Ir5AuZn6 (space group Immm)
functional: r²SCAN
atomic volume: 13.8 A^3/atom

Cu5Au2Zn (space group I4/mmm)
functional: r²SCAN
maximum ρλ over the transport axes: 9.52 ×10⁻¹⁶ Ω m²

Li4NiMn3(PO4)4 (space group Pm)
functional: r2SCAN+U
net magnetization: 0.12 T

MgTiIn2 (space group P4/mmm)
functional: r²SCAN
fractional change in magnetic moment per fractional change in volume: 2.38
bulk modulus −V(∂P/∂V): 66.7 GPa

W3Mn (space group Pm-3n)
functional: r²SCAN
R at λ = 450 nm: 57 %
R at λ = 550 nm: 62 %
R at λ = 633 nm: 65 %
R at λ = 650 nm: 65 %

VFe4Co (space group P4/mmm)
functional: r²SCAN
elastic tensor component C11: 266 GPa
elastic tensor component C12: 125 GPa
elastic tensor component C13: 113 GPa
elastic tensor component C33: 264 GPa
elastic tensor component C44: 110 GPa
elastic tensor component C66: 120 GPa

MnCu4Zn15 (space group P4/mmm)
functional: r²SCAN
3d orbital population per Mn atom (occupied states): 5.9
E_F-referenced center of mass of the occupied Mn 3d partial DOS: -2.71 eV
3d orbital population per Cu atom (occupied states): 9.8
E_F-referenced center of mass of the occupied Cu 3d partial DOS: -3.65 eV
3d orbital population per Zn atom (occupied states): 10
E_F-referenced center of mass of the occupied Zn 3d partial DOS: -7.97 eV

PdPt3Cu2 (space group Fddd)
functional: r²SCAN
ΔH_f: -0.12 eV per atom